{"compound": "Co2IrPt", "space_group": "R-3m", "method": "DFT (r2SCAN)", "reflectance at a wavelength of 450 nm [%]": 65, "reflectance at a wavelength of 550 nm [%]": 68, "reflectance at a wavelength of 633 nm [%]": 69, "reflectance at a wavelength of 650 nm [%]": 69}
{"compound": "Zn2IrY8", "space_group": "C2/m", "method": "DFT (r2SCAN)", "magnetic moment per atom [μ_B/atom]": 0.03}
{"compound": "MnCd2Te3", "space_group": "P3m1", "method": "r2SCAN+rVV10", "⟨q_Bader⟩(Cd) [e]": 0.60, "⟨q_Bader⟩(Mn) [e]": 0.98, "⟨q_Bader⟩(Te) [e]": -0.73}
{"compound": "Na2Rb2GeS4", "space_group": "C2/c", "method": "hybrid DFT (HSE06)", "calculated Eg (direct) [eV]": 3.53, "calculated band gap with SOC [eV]": 3.53}
{"compound": "SnAuU", "space_group": "P6_3/mmc", "method": "DFT (r2SCAN)", "average Bader volume of U [Å^3]": 23.3, "average Bader volume of Au [Å^3]": 25.6, "average Bader volume of Sn [Å^3]": 24.9}
{"compound": "RhVMg", "space_group": "I4/mmm", "method": "DFT (r2SCAN)", "volume per atom [A^3/atom]": 16.5}
{"compound": "PdRh2RuLa6", "space_group": "R3", "method": "DFT (r2SCAN)", "bulk elastic modulus [GPa]": 47}
{"compound": "HfAg2KF8", "space_group": "P-1", "method": "DFT (r2SCAN)", "volume per atom [A^3/atom]": 15.9}
{"compound": "HfLaP2", "space_group": "R-3m", "method": "DFT (r2SCAN)", "bulk elastic modulus [GPa]": 109}
{"compound": "TiSrGe2O7", "space_group": "C2", "method": "DFT (r2SCAN)", "electron effective mass for density of states calculations [m0]": 12, "effective density of states in the conduction band at 300 K [cm^-3]": 1e+21, "energy difference between the first and second conduction bands [eV]": 0.23, "effective mass (holes) [m0]": 3.3, "density of states effective mass of holes [m0]": 4.0, "VB effective density of states at 300 K [cm^-3]": 2e+20}
{"compound": "Ag4Ba3Ge4", "space_group": "Immm", "method": "DFT (r2SCAN)", "unscreened Drude plasma frequency ħω_p [eV]": 3.33, "lowest principal unscreened plasma frequency [eV]": 3.01, "ħω of the lowest plasmon [eV]": 11.06, "solar energy absorption of an opaque layer [%]": 52, "daylight transmittance of a 10 nm film [%]": 44, "width of the hyperbolic region [eV]": 0.00}
{"compound": "SrCaPd", "space_group": "Pnma", "method": "DFT (r2SCAN)", "CIELAB lightness L*": 76, "CIELAB a*": 3, "b*": 14, "CIELAB chroma C*": 14}
{"compound": "Al2MgSi6O16", "space_group": "P1", "method": "DFT (r2SCAN)", "bulk elastic modulus [GPa]": 40}
{"compound": "PuAc3K3Se8", "space_group": "R-3m", "method": "r2SCAN+rVV10", "electron occupation of the 3p subshell per potassium atom": 6.0, "barycentre of the filled part of the K 3p band referenced to the valence band edge Ev [eV]": -12.91, "electron occupation of the 6d subshell per actinium atom": 1.7, "electron occupation of the 5f subshell per actinium atom": 0.4, "barycentre of the filled part of the Ac 5f band referenced to the valence band edge Ev [eV]": -1.95, "electron occupation of the 6d subshell per plutonium atom": 2.3}
{"compound": "YSrGe3", "space_group": "Cmcm", "method": "DFT (r2SCAN)", "(ρλ)_max (worst transport axis) [×10⁻¹⁶ Ω m²]": 50.3}
{"compound": "NpCdKBr6", "space_group": "P-31c", "method": "r2SCAN+U", "Np local moment [μ_B]": 3.78}
{"compound": "SnAg2KF8", "space_group": "P2/m", "method": "r2SCAN shifted to the HSE06 gap", "nb(589 nm)": 1.09, "refractive index at 589 nm in a direction 33° from the a axis": 1.40, "589 nm refractive index for polarization 39° off the c-axis": 1.61}
{"compound": "TiP", "space_group": "P63/mmc", "method": "DFT (r2SCAN)", "average interband ε₂ between 800 and 2500 nm": 26}
{"compound": "AlPt6Ni", "space_group": "Fmmm", "method": "DFT (r2SCAN)", "logarithmic volume derivative of the magnetic moment": 0.96, "incompressibility K [GPa]": 242}
{"compound": "Au4Rh2La3", "space_group": "C2/m", "method": "DFT (r2SCAN)", "formation enthalpy [eV/atom]": -0.74}
{"compound": "LaPrO2Te", "space_group": "I4mm", "method": "r2SCAN shifted to the HSE06 gap", "refractive index in the long-wavelength limit": 2.46, "optical dielectric constant": 6.06, "real part of the complex refractive index at 589 nm": 2.63, "birefringence in the long-wavelength limit": 0.162, "optical anisotropy Δn (589 nm)": 0.236, "Vd": 10}
{"compound": "PdCo2K2O6", "space_group": "C2/m", "method": "r2SCAN+U", "electron occupation of the 2p subshell per oxygen atom": 5.0, "barycentre of the filled part of the O 2p band referenced to the valence band edge Ev [eV]": -3.05}
{"compound": "W3Zr4", "space_group": "P6/mmm", "method": "DFT (r2SCAN)", "plasma frequency [eV]": 4.03, "r.m.s. Fermi speed [×10⁵ m/s]": 3.80, "ρλ [×10⁻¹⁶ Ω m²]": 13.0, "ωp,min [eV]": 3.55, "max. plasma freq. [eV]": 4.25, "ρλ product along the best axis [×10⁻¹⁶ Ω m²]": 12.3}
{"compound": "FeTl2SbO6", "space_group": "P1", "method": "r2SCAN+U", "calculated bandgap [eV]": 0.00}